{"formula": "body-centered cubic potassium", "case": "(111)-oriented surface, film 12.1 angstroms in thickness", "xc": "PBE", "density of states within about 0.2 eV of the Fermi level [states/eV per atom]": 0.770}